| Compound | Space group | System | Method | Remark | Hf 4f BE shift vs. pristine crystal [eV] |
|---|---|---|---|---|---|
| hafnon (hafnium orthosilicate) | - | H interstitial (H_{i}), charge +1, atom: Hf with 8 O at 2.04 to 2.29 Å and 1 H at 2.53 Å, 2.5 Å from the defect | HSE06 ΔSCF on r2SCAN geometries | such values missed their lab check, which had only other elements; the frozen core may make Hf's shifts 10 to 20% too large | 0.48 |
| HZO (HfZrO4) | Pc, #7 | substitutional C on the O site next to substitutional F on the O site (C_{O}–F_{O}), polar orthorhombic phase, Hf and Zr in alternate (001) planes, charge -3, on the O site with 2 Hf at 2.12 to 2.24 Å and 2 Zr at 2.15 to 2.26 Å and the O site with 2 Hf at 2.04 to 2.13 Å and 1 Zr at 2.17 Å, atom: Hf with 5 O at 2.08 to 2.28 Å, 1 C at 2.11 Å and 1 F at 2.43 Å, 2.1 Å from the defect | HSE06 ΔSCF on r2SCAN geometries | such values missed their lab check, which had only other elements; the frozen core may make Hf's shifts 10 to 20% too large | -1.22 |